1. Co-Pd compound Co₄Pd [I4/mmm], +1.5% equibiaxial strain in (100): GGA-PBEsol DOS within ~0.2 eV of E_F 1.111 states/eV per atom, spin polarization near the Fermi level -71.58 %, highest spin magnetic moment among all atomic sites 1.831 μB, E(ε) − E(0) 6.740 meV/atom, average in-plane stress (tensile positive) 6.089 GPa
2. InSbS₃Se [P1]: GGA-PBEsol (remark: doubtful: it relaxed to a cell whose proportions differ from the given one's by over 8%) formation energy from the elements -0.2 eV atom⁻¹
3. manganese niobium boride (Mn₂NbB₄) [Immm]: PET-OMat-S (machine-learned potential) Hill shear modulus 185.0 GPa, VRH Young's modulus 448.9 GPa, isotropic Poisson ratio (VRH) 0.213, polycrystalline longitudinal sound velocity 8.777 km/s, transverse elastic wave velocity in the polycrystal 5.298 km/s, elastic-constant Debye temperature T_D 842.9 K
4. La-Pt-Ag compound La₂Pt₂Ag [Cmmm]: MACE-MPA-0 (machine-learned potential) (remark: without LO-TO splitting) highest Γ-point phonon frequency 138 cm-1